An In atom (neighbours O at 2.07, 2.10, 2.11, 2.19 and 2.61 Å; H at 2.21 Å; nearest metal Ga at 3.21 Å; 2.21 Å from the defect) at interstitial H (charge 0; as H on metal; nearest metals Zn at 1.7 Å, In at 2.2 Å, Ga at 2.7 Å, Ga at 3.1 Å and Ga at 3.2 Å) in amorphous InGaZnO4 was studied in HSE06 on r²SCAN geometries (remark: a learned potential made the glass; the structure isn't a minimum in HSE06; this form is never the stable one in HSE06), where its net s spin on the atom (in its PAW sphere) equals -0.006 electrons, its net p spin on the atom (in its PAW sphere) equals 0.003 electrons and its net d spin on the atom (in its PAW sphere) equals 0.013 electrons.